First-principles data

With rev-vdW-DF2, we obtain for a (11-20) slab of BaLi4As2 (space group R-3m, No. 166) (11.1-Å-thick slab) an electron affinity of 2.99 eV. Calculations on a (110) slab of PtRh8 (space group I4/mmm, No. 139) (11.4-Å-thick slab) with HSE12s yield a work function of 5.23 eV. With HSE06, we obtain for Ir3Ru (space group P63/mmc, No. 194) a density of states within about 0.2 eV of the Fermi level of 0.884 states/eV per atom. Calculations on TiHfMnIn2S6 (space group C2, No. 5) with mBEEF yield a hole mass (harmonic mean over directions) of 0.347 m_e and a largest spin moment on one atom of 4.373 μB.